First-principles data

According to r2SCAN, the (100) surface of VNi3 in Pmmn (6.1 Å film) has an average nearest-neighbor distance of 2.404 angstrom, a film thickness (nucleus to nucleus) of 4.054 angstrom and a shortest interatomic distance d_min of 2.383 angstrom.

According to SG4, Ta7Nb7V7C12P2 in P1 (near pair) has a mean density of states in a window of roughly ±0.4 eV centred on EF of 0.478 states/eV per atom.

According to r2SCAN, Cd2SnSiP4 in I-4 has an effective mass of electrons of 0.14 m₀.

At the LDA level, a (100) slab of InGa2Sn in P4/nmm (slab thickness = 7.4 Å) shows a WF of 4.23 eV.

According to HISS, a (100) film of CaPd2Sn (about 8 Å thick (on the ordered crystal's own axes), with Al for the outermost Sn) has a computed energy gap of 0.00 eV.

According to HSE06, Co4RhNiAl6 in Imm2 has a net magnetic moment μ of 0.33 μB per atom.

At the MS1 level, neutral interstitial Nb (Nb_i) in Ca6NbO8 in I4/mmm (30-atom supercell, referenced to the pure elements) (remark: doubtful: it includes the strain energy of another functional's geometry) shows a ΔEf of 4.41 eV.

At the HSE06 level, a neutral vacant Cu site (Va_Cu) in CuSn2GaO4 in C2/m (32-atom supercell) shows a computed largest spacing between adjacent energy levels near the Fermi level of 1.560 eV and a computed electronic gap between occupied and empty levels of 0.000 eV.

At the r2SCAN level, P incorporated on the Sn sublattice (P_Sn) in ilmenite cadmium metastannate (1/8 substitution) shows an energy of substitution of 0.59 eV.

At the r2SCAN+SOC level, a neutral Cu vacancy in SrMgCu2 in P63/mmc (32-atom cell) shows a mean density of states in a window of roughly ±0.4 eV centred on EF of 0.469 states/eV per atom.

According to LDA, a (001) slab of ZrTiSn in I4/mmm (slab thickness = 7.8 Å) has a WF of 3.47 eV.

At the PBEsol level, HfVCo2Si2 in Pmn2_1 shows an atomic volume of 12.9 Å3/atom.

At the r2SCAN+SOC level, a (010) slab of MgY3Ir3Zn2 in Amm2 (slab thickness = 12.2 Å) (remark: doubtful: it includes the strain energy of another functional's geometry) shows a surface energy σ of 1.50 J/m^2.

According to r2SCAN, Bi incorporated on the Ti sublattice (Bi_Ti) (next to 2 C and 4 N) in TiHfCN in Pmm2 (1/8 substitution) has a cell length a of 3.195 angstrom, a unit-cell edge length b of 4.486 angstrom, a unit-cell parameter c of 6.403 angstrom, an average distance from the dopant site to its 6 nearest neighbors of 2.407 angstrom and a relative change in mean atomic volume of 3.774 %.

At the HSE06 level, As incorporated on the Si sublattice (As_Si) in orthorhombic CZSiS (1/4 substitution) shows a cell length a of 7.413 angstrom, a unit-cell edge length b of 6.513 angstrom, a unit-cell parameter c of 6.181 angstrom, an average distance from the dopant site to its 4 nearest neighbors of 2.339 angstrom and a relative change in mean atomic volume of 1.781 %.

According to PBEsol, ZnVO3 in Cmcm has a Hill-averaged shear modulus GH of 27.93 GPa, a VRH Young's modulus of 78.22 GPa, a largest atomic spin magnetic moment of 0.755 μB, a Poisson's ratio νH in the Hill approximation of 0.400, a longitudinal acoustic velocity (polycrystalline average) of 6.516 km/s and a polycrystalline shear wave velocity of 2.660 km/s.